Simulation summary

Crystal  Symmetry  Theory  Remark  Result
monoclinic Cs2BaCd2S4 (cesium barium cadmium sulfide)  C2/m  r2SCAN+rVV10 shifted to the HSE06 gap  -  direct-transition absorption onset at α = 1 × 10⁴ cm⁻¹ 2.93 eV; computed optical absorption onset relative to Eg 0.08 eV; direct-transition absorption onset at α = 10 × 10⁴ cm⁻¹ 4.06 eV; α_dir(589 nm) 0.00 per μm; theoretical maximum power conversion efficiency of a 0.5 μm thick solar cell from direct absorption 5.0 %
trigonal ZnPt2O6 (zinc platinum oxide)  P-31m  HSE06  -  computed electronic band gap 0.0 eV
Zr8C2N  C2/m  r2SCAN  -  real part of the relative permittivity at 633 nm 2.3; imaginary part of the dielectric function at 633 nm 18
orthorhombic K4ZnBi2 intermetallic  C222_1  r2SCAN+rVV10 shifted to the HSE06 gap  -  refractive index for 589 nm light polarised parallel to the a-axis 3.07; n (E ∥ b, λ = 589 nm) 2.86; index of refraction for c-polarized light (589 nm) 4.81
monoclinic Rb6Br5 (rubidium bromide)  C2/m  r2SCAN+rVV10  -  E_f -1.8 eV atom⁻¹
triclinic C14H8N2O6U  P-1  r2SCAN+rVV10  -  electron occupation of the 2p subshell per nitrogen atom 3.2; occupied N 2p band centre relative to the VBM -4.18 eV; electron occupation of the 1s subshell per hydrogen atom 0.7; occupied H 1s band centre relative to the VBM -5.85 eV; electron occupation of the 6d subshell per uranium atom 1.7; occupied U 6d band centre relative to the VBM -4.61 eV
tetragonal Sc4OsCd3 intermetallic  P4/mmm  r2SCAN  -  ε2^inter(0.5 eV) 36; ε2^inter(0.75 eV) 14; ε2^inter(1 eV) 12; ε2^inter(1.25 eV) 11; ε2^inter(1.5 eV) 13; ε2^inter(2 eV) 17
tetragonal Ta3Mn4Al intermetallic  P4/mmm  r2SCAN  -  shear modulus μ 97.2 GPa; E-modulus 246 GPa; lateral contraction ratio ν 0.27; D_calc 11.2 g/cc; bulk modulus under hydrostatic loading 173 GPa; universal elastic anisotropy (AU) 0.11
monoclinic Na2CePaSe4 (sodium cerium protactinium selenide)  P2/m  r2SCAN+rVV10  -  magnetic moment per atom 0.4 μB per atom
Mn4Pd3Au8  P4/mmm  r2SCAN  -  magnetic polarization J 0.84 T; DOS spin polarization at EF -16 %
GdYH2Br4  P-6m2  r2SCAN+rVV10  -  maximum spin moment within an atomic sphere 6.85 Bohr magnetons
tetragonal YbNi4P2 (ytterbium nickel phosphide)  P4_2/mnm  r2SCAN  -  ε2^inter(3 eV) 8.0; ε2^inter(5 eV) 6.3
orthorhombic Ca2AuTe (calcium gold telluride)  Cmcm  r2SCAN+rVV10  -  V/N 29 Å^3/atom
tetragonal TiAgGa2 intermetallic  P4/mmm  r2SCAN  -  E_f -0.3 eV atom⁻¹
orthorhombic RbHfF5 (rubidium hafnium fluoride)  Cmce  r2SCAN + SOC  -  VB spin splitting 0.00 meV; valence-band linear Rashba/Dresselhaus spin-splitting coefficient 0.00 eV Å; conduction band spin-splitting energy 0.00 meV; conduction-band spin-splitting coefficient α 0.00 eV Å
tetragonal La2PtO2 (lanthanum platinum oxide)  I4/mmm  r2SCAN  -  electron occupation of the 5d subshell per lanthanum atom 1.3; occupied La 5d band centre relative to the VBM -2.98 eV; electron occupation of the 4f subshell per lanthanum atom 0.2; occupied La 4f band centre relative to the VBM -2.17 eV; electron occupation of the 5d subshell per platinum atom 9.3; occupied Pt 5d band centre relative to the VBM -0.99 eV
Ba2ZnGe3  P63/mmc  r2SCAN  -  absolute value of the nuclear quadrupole coupling constant of zinc 32.1 MHz; max. NQR freq. (Zn) 9.63 MHz
La4BiSb2Te  P2/m  r2SCAN+rVV10  -  average Bader volume per La atom 24.7 Å3; average Bader volume per Bi atom 46.5 Å3; average Bader volume per Sb atom 44.8 Å3; average Bader volume per Te atom 44.2 Å3
SrZrBi2  R-3m  r2SCAN+rVV10  -  E_f -0.8 eV atom⁻¹
orthorhombic Ni3Ir2Cu intermetallic  Fddd  r2SCAN  -  Vzz(Cu) 0.81 ×10²¹ V/m²; ηQ(Cu) 0.73; absolute value of the nuclear quadrupole coupling constant of copper 4.33 MHz; max. NQR freq. (Cu) 2.35 MHz
hexagonal Ba2IrGa3 intermetallic  P6_3/mmc  r2SCAN  metallic, and in good metals electrons carry most of the heat  bulk-to-shear modulus ratio 1.79; longitudinal sound velocity 3.28 km/s; speed of sound (transverse waves) 1.86 km/s; mean sound speed 2.06 km/s; θD 212 K; minimum lattice thermal conductivity 0.46 W/m-K
tetragonal Sr2LaFe2O7 (strontium lanthanum iron oxide)  I4/mmm  r2SCAN+U  -  absolute value of the nuclear quadrupole coupling constant of lanthanum 1.37 MHz; max. NQR freq. (La) 0.293 MHz; Vzz(Fe) -0.90 ×10²¹ V/m²; ηQ(Fe) 0.00
orthorhombic Sc2NiIrGa4 intermetallic  Amm2  r2SCAN  -  width of the hyperbolic frequency range 0.00 eV; mean ε2 over 800–2500 nm (interband only, no Drude term) 29
orthorhombic Ti6Ge5 (titanium germanide)  Ibam  r2SCAN  -  ρλ along the worst axis 42.4 ×10⁻¹⁶ Ω m²
monoclinic Ba3In2Sb4 (barium indium antimonide)  C2/c  r2SCAN+rVV10  -  occupied Sb 5s band centre relative to the VBM -8.83 eV; electron occupation of the 5p subshell per antimony atom 4.3; occupied Sb 5p band centre relative to the VBM -1.84 eV
monoclinic Y4NiSb (yttrium nickel antimonide)  P2_1/m  r2SCAN  -  V/N 27 Å^3/atom
hexagonal NaMg2RuH7 (sodium magnesium ruthenium hydride)  P6_3/mmc  r2SCAN  -  V/N 10 Å^3/atom
tetragonal Rh2YbSiP  I4mm  r2SCAN  -  nearest-neighbour Si–P distance 2.32 Å; nearest-neighbour Rh–Si distance 2.38 Å; nearest-neighbour Yb–P distance 3.04 Å
triclinic AlCuBrCl3  P1  r2SCAN+rVV10  -  average QTAIM charge of Cu 0.63 e; average QTAIM charge of Al 2.43 e; average QTAIM charge of Br -0.71 e; average QTAIM charge of Cl -0.78 e
tetragonal ScCo4Ge2 (scandium cobalt germanide)  P4_2/mnm  r2SCAN  -  density of states at the Fermi level 0.65 per eV per atom
orthorhombic Ca6CuAg2 intermetallic  Immm  r2SCAN  -  density of states at the Fermi level 0.82 per eV per atom
CaCoF5  Cm  r2SCAN+U  -  density-of-states mass of conduction electrons 43 m_0; CB effective density of states at 300 K 7e+21 cm^-3; ΔE to next CB (same spin) 0.08 eV; mh* 31 m_0; density of states effective mass of holes 23 m_0; effective density of states at the valence band edge at 300 K 2.8e+21 cm^-3